First-principles data

Within PBEsol on HSE06 geometries, a Pb_Zn center in B4 ZnO (charge +1, spin 1/2, about C3v symmetry, nucleus: Pb with 4 O at 2.17 to 2.19 Å, part of the defect and with the most spin) (remark: the isotropic part lacks core polarization) is found to have an isotropic ²⁰⁷Pb hyperfine coupling a of 20122 MHz and an axial ²⁰⁷Pb hyperfine coupling b (A∥ = a + 2b) of 0.96 MHz.